First-principles data

At the ωB97M-V//ωB97X-D3(BJ) level, the gas-phase dissociative ionization e⁻ + WF5(NEt2) → WF4(NEt2) + F⁺ + 2 e⁻ (remark: not checked against measurements) shows a thermochemical threshold Eth(0 K) of 21.78 eV. According to PBE0-D3(BJ)//ωB97X-D3(BJ), the gas-phase dissociative electron attachment e⁻ + HfCp(OH)2 → HfCp(OH)⁻ + OH (remark: not checked against measurements) has a thermochemical threshold Eth(0 K) of 5.18 eV. At the B2GP-PLYP-D3(BJ)//ωB97X-D3(BJ) level, the gas-phase dissociative electron attachment e⁻ + BMe → B + CH3⁻ (remark: not checked against measurements) shows a thermochemical threshold Eth(0 K) of 3.88 eV. According to CCSD(T)//ωB97X-D3(BJ), the gas-phase dissociative electron attachment e⁻ + CH2=CMeCOOMe → CH3C(CH2)CO2⁻ + CH3 (parent molecule: methyl methacrylate) (remark: not checked against measurements) has a thermochemical threshold Eth(0 K) of 0.31 eV. According to ωB97M-V//ωB97X-D3(BJ), the process MoOS2(g) + e⁻ → MoS2(g) + O⁺(g) + 2e⁻ (remark: not checked against measurements) has a thermochemical threshold Eth(0 K) of 19.44 eV. At the r²SCAN-D4//ωB97X-D3(BJ) level, the gas-phase dissociative ionization e⁻ + Si(nBu)Cl2 → Si(nBu)Cl⁺ + Cl + 2 e⁻ (remark: not checked against measurements) shows a thermochemical threshold Eth(0 K) of 11.24 eV. At the PBE0-D3(BJ)//ωB97X-D3(BJ) level, the gas-phase dissociative electron attachment e⁻ + CuCp(OH) → Cu(OH)⁻ + Cp (remark: not checked against measurements; the double hybrid and the other functionals disagree) shows a thermochemical threshold Eth(0 K) of 1.18 eV. According to ωB97M-V//ωB97X-D3(BJ), gas-phase negative ion formation via e⁻ + ReO2Cl3 → ReOCl3⁻ + O (remark: not checked against measurements; far from the other functionals) has a thermochemical threshold Eth(0 K) of 1.40 eV. According to PBE0-D3(BJ)//ωB97X-D3(BJ), the gas-phase ion-pair formation e⁻ + Sn(iPr)(NMe2) → Sn(NMe2)⁺ + iPr⁻ + e⁻ (remark: not checked against measurements) has a thermochemical threshold Eth(0 K) of 8.71 eV. At the PBE0-D3(BJ)//ωB97X-D3(BJ) level, the gas-phase ion-pair formation e⁻ + CdCl → Cd⁺ + Cl⁻ + e⁻ (remark: not checked against measurements) shows a thermochemical threshold Eth(0 K) of 7.26 eV. According to ωB97M-V//ωB97X-D3(BJ), the gas-phase dissociative ionization e⁻ + IrCp(C2H4)2 → IrCp(C2H4)⁺ + C2H4 + 2 e⁻ (remark: not checked against measurements) has a thermochemical threshold Eth(0 K) of 8.91 eV. At the PBE0-D3(BJ)//ωB97X-D3(BJ) level, the gas-phase dissociative ionization e⁻ + IrMeF3 → IrF3 + CH3⁺ + 2 e⁻ (remark: not checked against measurements; a ground state's spin is unsure) shows a thermochemical threshold Eth(0 K) of 12.19 eV.